compound, symmetry, theory, highest spin magnetic moment among all atomic sites [Bohr magnetons]
Zr₃Co₂Si₇, "Cmmm, no. 65", DFT (PBE), 0.000